{"compound": "lone molybdenum atom on a free-standing one-layer 1T-TiS₂ membrane with two S vacancies, one in each face and as near each other as possible", "method": "r2SCAN+rVV10", "remark": "this method missed its lab check; the empty opening is metastable", "energy at the top of the pass-through barrier, relative to the atom far from the sheet [eV]": -2.64, "energy relative to bulk Mo at the transition state for passing through [eV]": 3.35, "energy change from an adatom on the pristine sheet to the transition state for crossing the sheet [eV]": 1.39}
{"compound": "isolated F atom on free-standing pristine single-layer 1H-WS₂", "method": "RPBE-D3(0) on r2SCAN+rVV10 geometries", "remark": "r2SCAN+rVV10 missed the one such barrier measured; partly strain, at r2SCAN+rVV10's lattice constant", "ΔE from the free atom to the saddle point for through-sheet diffusion [eV]": 2.52, "energy relative to ½ F2 (at the transition state for passing through) [eV]": 3.50}
{"compound": "single Li atom on freestanding 1H-WS₂ monolayer with one S vacancy in the top S layer", "method": "RPBE on r2SCAN+rVV10 geometries", "remark": "the same calculation in r2SCAN+rVV10 missed its lab check; the path crosses beside the opening", "energy at the top of the pass-through barrier, relative to the atom far from the sheet [eV]": 3.40, "energy change from an adatom on the pristine sheet to the transition state for crossing the sheet [eV]": 4.35}
{"compound": "one Sn atom on free-standing monolayer h-BN with a single B vacancy", "method": "r2SCAN+rVV10", "remark": "this method missed its lab check; the path didn't fully converge", "energy at the top of the pass-through barrier, relative to the atom far from the sheet [eV]": -3.73, "energy relative to bulk Sn at the transition state for passing through [eV]": -0.34, "energy change from an adatom on the pristine sheet to the transition state for crossing the sheet [eV]": -3.17}
{"compound": "K adatom on freestanding 1T-PtSe₂ (monolayer) with an isolated Pt vacancy", "method": "HSE06+rVV10 on r2SCAN+rVV10 geometries", "remark": "the same calculation in r2SCAN+rVV10 missed its lab check; the highest hop lies on one face, not in the crossing", "energy at the top of the pass-through barrier, relative to the atom far from the sheet [eV]": -1.47, "energy change from an adatom on the pristine sheet to the transition state for crossing the sheet [eV]": 0.47}
{"compound": "individual P atom on a suspended single-layer h-BN membrane with an isolated boron monovacancy", "method": "r2SCAN+rVV10", "remark": "r2SCAN+rVV10 missed the one such barrier measured", "ΔE from the free atom to the saddle point for through-sheet diffusion [eV]": -6.31, "energy relative to an adatom on the pristine sheet (at the transition state for passing through) [eV]": -6.18}
{"compound": "single niobium adatom on suspended monolayer TiS₂ (1T polytype) without defects", "method": "r2SCAN+rVV10", "remark": "this method missed its lab check", "energy at the top of the pass-through barrier, relative to the atom far from the sheet [eV]": -4.40, "energy relative to bulk Nb at the transition state for passing through [eV]": 2.36}
{"compound": "one Mo atom on defect-free freestanding single-layer 1H-MoS₂", "method": "r2SCAN+rVV10", "remark": "this method missed its lab check; the saddle is unconfirmed", "energy at the top of the pass-through barrier, relative to the atom far from the sheet [eV]": 0.91, "energy relative to bulk Mo at the transition state for passing through [eV]": 6.90}
{"compound": "one W atom on defect-free freestanding single-layer 1H-WS₂", "method": "HSE06+rVV10 on r2SCAN+rVV10 geometries", "remark": "the same calculation in r2SCAN+rVV10 missed its lab check", "energy at the top of the pass-through barrier, relative to the atom far from the sheet [eV]": 0.83}
{"compound": "single Cs atom on freestanding 1H-TaS₂ monolayer with one S vacancy in the top S layer", "method": "RPBE on rev-vdW-DF2 geometries", "remark": "the same calculation in r2SCAN+rVV10 missed its lab check", "energy at the top of the pass-through barrier, relative to the atom far from the sheet [eV]": 5.82, "energy change from an adatom on the pristine sheet to the transition state for crossing the sheet [eV]": 8.95}
{"compound": "W adatom on freestanding pristine 1H-WSe₂ monolayer, biaxially stretched by 4%", "method": "rev-vdW-DF2 on r2SCAN+rVV10 geometries", "remark": "the same calculation in r2SCAN+rVV10 missed its lab check; the top is a crossing of two electronic states", "energy at the top of the pass-through barrier, relative to the atom far from the sheet [eV]": -1.50}
{"compound": "single Re atom on free-standing monolayer 1H-MoS₂ with a V_MoS6 vacancy complex (one Mo and its six S neighbours missing)", "method": "rev-vdW-DF2 on r2SCAN+rVV10 geometries", "remark": "the same calculation in r2SCAN+rVV10 missed its lab check; includes a lasting relaxation of the sheet; the empty opening is metastable; a second code binds it more weakly", "energy at the top of the pass-through barrier, relative to the atom far from the sheet [eV]": -7.83}
{"compound": "lone aluminum atom on a free-standing one-layer h-BN membrane with a 21.8° pentagon/heptagon tilt grain boundary of the N-N bonded type", "method": "rev-vdW-DF2 on r2SCAN+rVV10 geometries", "remark": "the same calculation in r2SCAN+rVV10 missed its lab check; the highest hop lies on one face, not in the crossing", "energy at the top of the pass-through barrier, relative to the atom far from the sheet [eV]": -0.04, "energy change from an adatom on the pristine sheet to the transition state for crossing the sheet [eV]": 0.28}
{"compound": "lone chromium atom on a free-standing one-layer 1T-PtS₂ membrane with two S vacancies, one in each face and as near each other as possible", "method": "r2SCAN+rVV10", "remark": "this method missed its lab check; may not be converged; the empty opening is metastable; the highest hop lies on one face, not in the crossing", "energy at the top of the pass-through barrier, relative to the atom far from the sheet [eV]": -3.10, "energy relative to bulk Cr at the transition state for passing through [eV]": 0.65, "energy change from an adatom on the pristine sheet to the transition state for crossing the sheet [eV]": -1.18}
{"compound": "one Ru atom on unsupported monolayer h-BN with a di-vacancy defect", "method": "r2SCAN+rVV10", "remark": "this method missed its lab check; the saddle is unconfirmed", "energy at the top of the pass-through barrier, relative to the atom far from the sheet [eV]": -7.31, "energy relative to bulk Ru at the transition state for passing through [eV]": -0.63, "energy change from an adatom on the pristine sheet to the transition state for crossing the sheet [eV]": -6.42}
{"compound": "Bi adatom on a free-standing 1H-WS₂ monolayer with a V_S2 column vacancy (top and bottom S of the same column missing)", "method": "rev-vdW-DF2 on r2SCAN+rVV10 geometries", "remark": "the same calculation in r2SCAN+rVV10 missed its lab check", "energy at the top of the pass-through barrier, relative to the atom far from the sheet [eV]": 3.05, "energy change from an adatom on the pristine sheet to the transition state for crossing the sheet [eV]": 3.38}
{"compound": "single Mn atom on freestanding 1T-PtS₂ monolayer with one S vacancy in the top S layer", "method": "HSE06+rVV10 on r2SCAN+rVV10 geometries", "remark": "the same calculation in r2SCAN+rVV10 missed its lab check", "energy at the top of the pass-through barrier, relative to the atom far from the sheet [eV]": -1.58, "energy change from an adatom on the pristine sheet to the transition state for crossing the sheet [eV]": 0.76}
{"compound": "isolated Nb atom on a suspended pristine GaS monolayer", "method": "HSE06+rVV10 on r2SCAN+rVV10 geometries", "remark": "the same calculation in r2SCAN+rVV10 missed its lab check; the top is a crossing of two electronic states; the highest hop lies on one face, not in the crossing", "energy at the top of the pass-through barrier, relative to the atom far from the sheet [eV]": -1.32}
{"compound": "one Au adatom on free-standing monolayer h-BN with a tetravacancy (one N and its three neighbours removed) with O substituted at all 6 rim sites", "method": "HSE06+rVV10 on r2SCAN+rVV10 geometries", "remark": "the same calculation in r2SCAN+rVV10 missed its lab check", "energy at the top of the pass-through barrier, relative to the atom far from the sheet [eV]": 0.87, "energy change from an adatom on the pristine sheet to the transition state for crossing the sheet [eV]": 1.20}
{"compound": "one Sb atom on free-standing monolayer 1H-MoS2 with O in place of both S atoms of one column", "method": "HSE06+rVV10 on r2SCAN+rVV10 geometries", "remark": "the same calculation in r2SCAN+rVV10 missed its lab check; the saddle is unconfirmed", "energy at the top of the pass-through barrier, relative to the atom far from the sheet [eV]": 4.81, "energy change from an adatom on the pristine sheet to the transition state for crossing the sheet [eV]": 5.11}
{"compound": "Y adatom on a free-standing GaS monolayer containing a single top-layer S vacancy", "method": "rev-vdW-DF2 on r2SCAN+rVV10 geometries", "remark": "the same calculation in r2SCAN+rVV10 missed its lab check; may not be converged; the highest hop lies on one face, not in the crossing", "energy at the top of the pass-through barrier, relative to the atom far from the sheet [eV]": -2.80, "energy change from an adatom on the pristine sheet to the transition state for crossing the sheet [eV]": -1.06}
{"compound": "Cu/1H-MoS₂ free-standing monolayer with a four-S vacancy cluster made of two adjacent empty columns (one Cu atom)", "method": "HSE06+rVV10 on r2SCAN+rVV10 geometries", "remark": "the same calculation in r2SCAN+rVV10 missed its lab check", "energy at the top of the pass-through barrier, relative to the atom far from the sheet [eV]": -1.78, "energy change from an adatom on the pristine sheet to the transition state for crossing the sheet [eV]": -0.41}
{"compound": "W adatom on a free-standing 1H-MoS₂ monolayer with a nearest-neighbour S divacancy in the top layer", "method": "RPBE on r2SCAN+rVV10 geometries", "remark": "the same calculation in r2SCAN+rVV10 missed its lab check", "energy at the top of the pass-through barrier, relative to the atom far from the sheet [eV]": -2.11, "energy change from an adatom on the pristine sheet to the transition state for crossing the sheet [eV]": -0.81}
{"compound": "single Rh atom on freestanding 1T-PtSe₂ monolayer with one Se vacancy in the top Se layer", "method": "rev-vdW-DF2 on r2SCAN+rVV10 geometries", "remark": "the same calculation in r2SCAN+rVV10 missed its lab check", "energy at the top of the pass-through barrier, relative to the atom far from the sheet [eV]": -2.99, "energy change from an adatom on the pristine sheet to the transition state for crossing the sheet [eV]": 0.35}